near-interface trivalent silicon (two Si back bonds, one O back bond), HfO$_2$/SiO$_2$ bilayer on Si(001), 0.6 Å into the Si from interface 1, the upper (001) face of Si against SiO2, total charge +1, reaction: Si-H + H on an anion → bare Si + H2 / r²SCAN (remark: one path at one site in one model; the same calculation in HSE06 missed its lab check) / energy of the reaction's starting structure, taking an isolated uncharged dangling bond plus free H$_2$ plus a hole at the silicon valence-band top as zero: -0.07 eV / energy of the activated complex (ref. neutral DB alone, H$_2$(g) and one hole at the Si VB edge): 0.14 eV / final-state energy minus the summed energies of the lone neutral dangling bond, gas-phase H$_2$ and a hole at the Si valence band edge: -0.10 eV
gaseous TaCl4(NHtBu), name: (tert-butylamido)tetrachlorotantalum / B2GP-PLYP-D3(BJ)//ωB97X-D3(BJ) (remark: not checked against measurements; the ion is at best metastable) / IE_ad: 8.67 eV
Ag_6 adsorbed on the (2×2) O(hcp)/Ru(0001) surface at 0.25 ML O coverage, lowest-lying isomer found, unreacted with the support / RPBE (remark: the same calculation in r2SCAN+rVV10 missed its lab check; a larger cell may hold a lower, longer shape) / cluster binding energy per atom vs. separated adatoms on the surface (positive = bound): 0.04 eV / E_(N−1) + E$_1$ − E$_N$ (adsorbed clusters and isolated adatom): 0.10 eV / energy per atom relative to the bulk metal: 0.29 eV / E$_b$ = (E$_{slab}$ + n E$_{atom}$ − E$_{cluster}$/slab)/n: 1.73 eV / binding energy relative to separate adsorbed clusters of 4 and 2 atoms (positive if bound): 0.03 eV / binding energy relative to separate adsorbed clusters of 3 and 3 atoms (positive if bound): -0.13 eV
2H-MoS$_2$ (P63/mmc) with 12.5% of the Mo atoms replaced by Re (2.3×10²¹ cm⁻³), layered bulk, neutral dopants in a periodic supercell, undoped r2SCAN+rVV10 lattice parameters, without SOC / r²SCAN on r²SCAN+rVV10 geometries (remark: not checked against measurements) / energy of the conduction valley at K relative to the band edge (undoped host): 0.064 eV / change on doping in the energy of the conduction valley at K relative to the band edge: -0.039 eV
gaseous NiF(dmap), name: (1-dimethylamino-2-propoxo)fluoronickel / binary-encounter-Bethe (BEB) theory on Hartree-Fock orbitals with an ωB97M-V threshold (remark: not checked against measurements; its ionization threshold is unsure; Hartree-Fock's electronic state may differ from DFT's) / total cross section for ionization by electron impact at 70 eV: 18.2 Å² / total cross section for ionization by electron impact at 100 eV: 18.6 Å² / total cross section for ionization by electron impact at 200 eV: 16.1 Å² / total cross section for ionization by electron impact at 500 eV: 10.2 Å² / total cross section for ionization by electron impact at 1000 eV: 6.38 Å²
the reaction Al(N(CH3)2)2(Me-amd)* → Al(N(CH3)2)(Me-amd)* + N(CH3)2* on Al/Sc-terminated Al3Sc(111), Me-amd: N,N'-dimethylacetamidinate / RPBE//rev-vdW-DF2 (remark: this method puts whole depositions too far uphill) / Δ$_r$E for separately adsorbed species: -0.52 eV
bare TiN(100), full inhibitor layer of butanal (bound by butanal → C4H7O* + ½ H2), 1.78 nm² cell, 5.6 molecules per nm² / r²SCAN+rVV10 / largest opening diameter after removal of the most weakly bound molecule: 0.5 Å / projected vdW area of the molecules per unit surface area, overlaps counted once: 0.99 / largest opening diameter: 0.6 Å / mean vertical distance from the surface to the molecules' topmost atoms: 6.5 Å
Si (Fd-3m) with Al on 0.781% of the Si sites (3.9×10²⁰ cm⁻³), periodic array of neutral dopants, at the undoped r2SCAN lattice, no spin-orbit coupling / r²SCAN (remark: not checked against measurements) / impurity scattering potential for holes (rms matrix element times cell volume) at q = 0.50 Å⁻¹ and 0.23 eV from the valence band edge: 51 eV Å³